First-principles data

## RaBaCu₄As₄ [P4mm]
r2SCAN results
magnetic moment: 0.00 μB/atom

## Zr6PdPb2 [P-62m]
r2SCAN results
ΔH_f: -0.38 eV/atom

## NiCuZn [Imm2]
PBEsol results
mass per unit volume: 9.05 g/cc
DOS(E_F): 0.40 per eV per atom

## potassium tellurite [P3̄]
HSE06 results
calculated band gap: 4.76 eV

## CsInSbBr7 [Cm]
at 0 K, r2SCAN+rVV10 results
maximum clamped Pockels coefficient r^S: 8.92 pm/V
largest n³r at constant strain: 59.1 pm/V
n³r^S/ε in the optimum orientation (ε ∥ applied field): 7.59 pm/V

## SrPd₂Cu₃ [P6/mmm]
PBEsol results
ΔH_f: -0.28 eV/atom

## Cs₂BiReO₆ [R3]
r2SCAN results
magnetic moment: 0.00 μB/atom

## Li₂Mg₂In [P4/mbm]
r2SCAN results
ΔH_f: -0.10 eV/atom

## AgH₂F₃ [Immm]
r2SCAN+D4 results
ΔH_f: -1.47 eV/atom

## Cs₂LiBiBr₆ [Fm3̄m], temperature: 300, bands: hse06, carriers: holes, doping: 19
phonons at Γ and the response to a field (r2SCAN+rVV10) results
static permittivity entered in the AMSET transport calculation: 13.9
effective polar optical phonon energy: 22 meV

## lanthanum dioxymonocyanamide [P3̄m1]
r2SCAN results
magnetic moment: 0.00 μB/atom

## 4Hb-TaSe2 [P63/mmc], wavelength: 633, thickness: 200
PBEsol, from the optical spectrum results
Drude plasma frequency: 3.49 eV

## C15 LuFe₂ [Fd3̄m]
phonons alone in PBEsol, with the spins held in order, at 300 K results
electron mean free path due to electron-phonon scattering at 300 K: 5.7 nm
intrinsic (phonon-limited) resistivity ρ at 300 K: 21.35 micro-ohm cm

## Ga2IBr [Amm2]
r2SCAN+rVV10 results
magnetic moment: 0.00 μB/atom

## Li₁₉Nb₃Rh₂Te₅ [P4mm], wavelength: 633, thickness: 10
r2SCAN, from the optical spectrum results
Drude plasma frequency: 2.11 eV

## Pd₂Sb [P6₃/mmc]
r2SCAN results
mass per unit volume: 10.68 g/cc
E_compound − E_competing phases: 95 meV per atom
cohesive energy (E_coh): 3.93 eV/atom
DOS(E_F): 0.46 per eV per atom
experiment: Pd2Sb (naldrettite, Cmc21): density 10.694 g/cm³ (calculated from X-ray cell)

## Cs₃Rb₂ThP₃ [C2/m]
HSE06 results
calculated band gap: 1.69 eV

## DyPaN₂ [R3̄m]
PBEsol, at 300 K with vibrations results
PBEsol volume at 300 K including vibrational effects: 14.61 A^3/atom

## InGaCl4 [Pnna]
r2SCAN+rVV10 results
magnetic moment: 0.00 μB/atom

## PdPtCuGa [P4/nmm]
r2SCAN results
mass per unit volume: 13.08 g/cc
cohesive energy (E_coh): 4.64 eV/atom
DOS(E_F): 0.231 per eV per atom

## Be₂PtSe₃ [P4₂/mmc]
r2SCAN results
magnetic moment: 0.00 μB/atom

## AcBiTe [P4/nmm]
r2SCAN results
spectral width of the transparent region above the lowest plasmon frequency: 0.00 eV
spectral bandwidth of optical hyperbolicity: 1.56 eV
C*_ab: 17
L* value: 54
a*: 14
b* (yellowness/blueness): -9

## LaPuZn2 [P4/mmm]
r2SCAN results
calculated band gap: 0.00 eV

## NaCl-type mercury polonide
PBEsol with the coupling to phonons results
γ: 6.06 mJ/(mol K²)

## α-bismuth monoiodide
r2SCAN+rVV10 results
mass per unit volume: 6.93 g/cc
E_compound − E_competing phases: 13 meV per atom
cohesive energy (E_coh): 2.33 eV/atom

## KTm₂PS₂ [P3̄m1]
r2SCAN results
mass per unit volume: 5.47 g/cc
E_compound − E_competing phases: 7 meV per atom

## Ca2OF2 [C2/m]
a learned potential, which relaxed it where DFT didn't results
MLFF-relaxed volume: 14.06 A^3/atom
formation energy ΔE_f predicted by a machine-learned interatomic potential (MLIP) for its own relaxed structure: -3.804 eV/atom
MLIP E_hull (MLIP-relaxed structure): 73 meV per atom

## BaCaMg4Bi4 [P2/m]
r2SCAN+rVV10 results
mass per unit volume: 5.79 g/cc
E_compound − E_competing phases: 12 meV per atom
cohesive energy (E_coh): 2.92 eV/atom

## CdGa₂Ge₂Te₂Br₂ [R3̄m]
r2SCAN+D4 results
V/N: 28.5 A^3/atom

## BiSbSe₂S [P3m1]
HSE06 results
calculated band gap: 1.03 eV

## SrOs₂Si₂ [I4/mmm]
PBEsol results
square-wire resistivity ρ (w = 8 nm, T = 300 K): 30.6 micro-ohm cm

## Li₄MgSb₂ [P3m1]
r2SCAN results
V/N: 22.2 A^3/atom